First-principles data

cubic F6 Mg1 Sn1 (Fm-3m, #225) by MS1 -> mean atomic volume 15.5 Å3/atom
tetragonal In2 Si1 Zr3 (P4/mmm, #123) by DFT-PBEsol -> mean atomic volume 19.9 Å3/atom